At the r2SCAN+rVV10 level, a full inhibitor layer of 1,2,4-triazole (bound by triazole + OH* → C2H2N3* + H2O) on methyl-terminated amorphous SiO2 with residual OH (2.8 Si-CH3 and 1.4 OH per nm²), a model of SiOCH (grafting density 0.7 molecules/nm², 1.45 nm² simulation cell) (remark: another form might fill its gaps; one patch of a glass that a learned potential made; the slab may have a lower form; this layer may not form) shows a vdW surface coverage fraction of 0.14, a maximum pinhole diameter of 11.1 angstrom and an average height of each molecule's highest atom above the surface of 1.6 angstrom.

According to r2SCAN, the Sc-rich planar antiphase boundary with habit plane (2 1 0) and shift vector 1/2[1 -1 1] in ScAl with the CsCl structure (remark: not checked against measurements) has an E_APB with the Al chemical potential fixed at its elemental value of 0.852 J/m^2.

At the PBEsol ΔSCF on r2SCAN+rVV10 geometries level, a C atom (bonded to 2 H, O and C) of intact adsorbed BuOH on amorphous Al2O3 with 7.2 OH per nm² (coverage 0.90 per nm²) (remark: not checked against measurements; one small patch, and a learned potential made the glass; the surface is metastable, as it has a lower form) shows a core-level C 1s binding-energy shift (relative to C bonded to 2 H, O and C in gaseous BuOH) of 0.20 eV.

According to r2SCAN ΔSCF, an O atom (neighbours Ga at 1.85 Å (which has 4 O), Ga at 1.86 Å (4 O), In at 2.13 Å (4 O); 2.95 Å from the defect) at an O vacancy (charge 0; the missing O was bonded to 3 In and 1 Ga; nearest metals In at 1.5 Å, In at 2.1 Å, Ga at 2.5 Å, In at 2.8 Å and Ga at 3.5 Å) in amorphous InGaZnO4 (a-InGaZnO4) (remark: not checked against measurements; a learned potential made the glass) has a core-electron binding energy shift ΔCEBE of O 1s from the O mean in the defect-free film of 0.36 eV.

According to rev-vdW-DF2, one W atom filling a single Ti vacancy 5.1 Å beneath the Si/Ti-terminated (0001) facet of Ti5Si3 (remark: this method missed its lab check on pure metals) has a substitution energy E_sub (W on the Ti site, elemental solid reference states) of 1.02 eV.

According to rev-vdW-DF2//r2SCAN+rVV10, the reaction Si-H* + SiH3(NSi2H6) → Si-SiH3* + disilazane on Si(100)-(2×1):H with one H per dimer atom (1.18 nm² of surface per supercell) (remark: r2SCAN+rVV10 missed its lab check on barriers) has a reaction barrier from the adsorbed state of 1.53 eV and a saddle-point energy relative to the isolated reactants of 1.09 eV.

According to rev-vdW-DF2//r2SCAN+rVV10, the etch step (*N)2(*NH)SiF + HF(g) + NH3(g) → (*N)2SiF2···*NH2 + NH3(g) (HF adding across the Si-N back bond (to *NH), with NH3 as the proton's relay) on β-phase Si3N4 (0001) surface functionalized with fluorine at 6.0 atoms/nm² and NH at 6.0 groups/nm² (simulation box with 1.50 nm² in-plane area) (remark: r2SCAN+rVV10 missed its lab check on barriers) has an activation energy Ea with respect to the adsorbed reactant state of 1.19 eV, a ΔETS vs. isolated reactants of 0.01 eV, a reverse activation energy relative to the adsorbed products of 0.23 eV and a ΔE_overall (maximum of later-state minus earlier-state energy, incl. desorption) of 1.41 eV.

At the ωB97M-V without VV10//ωB97X-D3(BJ) level, gaseous TiI (name: titanium monoiodide) (remark: not checked against measurements) shows an orientationally averaged static electronic polarizability of 18.4 Å3.